First-principles data

When iodine trapped by the osmium vacancy in OsAl (Pm3̄m) (I adjacent to 8 Al and 6 Os) is calculated with PBEsol on rescaled r²SCAN geometries (remark: not checked against measurements; the lowest interstitial has a host atom off its site, which may take a high barrier to reach; the small cell strains the interstitial, raising its energy), the interstitial I–vacancy binding energy without zero-point correction (positive = attractive) is 7.29 eV and the E_b(I–vacancy) for interstitial I (positive = bound, incl. r²SCAN ZPE) is 7.30 eV.
When iodine trapped by the nickel vacancy in trinickel silicide (Pm3̄m) (I coordination: 11 Ni + 1 Si, one Si atom shifted from Si site to Ni site) is calculated with RPBE on rescaled r²SCAN geometries (remark: not checked against measurements; the lowest interstitial has a host atom off its site, which may take a high barrier to reach; the whole cell distorts with the interstitial, so it may depend much on the cell's size; the small cell strains the interstitial, raising its energy), the interstitial I–vacancy binding energy without zero-point correction (positive = attractive) is 3.73 eV and the E_b(I–vacancy) for interstitial I (positive = bound, incl. r²SCAN ZPE) is 3.73 eV.
We ran r²SCAN+rVV10 on rescaled r²SCAN geometries on iodine trapped by the iridium vacancy in iridium monosilicide (Pnma) (I adjacent to 6 Si and 4 Ir) (remark: not checked against measurements; the lowest interstitial has a host atom off its site, which may take a high barrier to reach; the small cell strains the interstitial, raising its energy) and found that its interstitial I–vacancy binding energy without zero-point correction (positive = attractive) is 2.14 eV and its E_b(I–vacancy) for interstitial I (positive = bound, incl. r²SCAN ZPE) is 2.14 eV.
When iodine trapped by the carbon vacancy in titanium(IV) carbide (Fm3̄m) (I adjacent to 6 Ti and 12 C) is calculated with r²SCAN+rVV10 on rescaled r²SCAN geometries (remark: not checked against measurements; the small cell strains the interstitial, raising its energy; the small cell strains the trapped impurity, raising its energy), the interstitial I–vacancy binding energy without zero-point correction (positive = attractive) is 4.13 eV and the E_b(I–vacancy) for interstitial I (positive = bound, incl. r²SCAN ZPE) is 4.13 eV.
We ran PBEsol on rescaled r²SCAN geometries on I trapped at a vacancy of Ni in Ni2Al3 (P-3m1) (I next to 4 Ni and 5 Al, one Al atom moved from its own site to a site of Ni) (remark: not checked against measurements; the lowest interstitial has a host atom off its site, which may take a high barrier to reach; in the undisturbed crystal it would dissolve less, bind to vacancies much more strongly and perhaps move faster) and found that its interstitial I–vacancy binding energy without zero-point correction (positive = attractive) is 1.20 eV and its E_b(I–vacancy) for interstitial I (positive = bound, incl. r²SCAN ZPE) is 1.21 eV.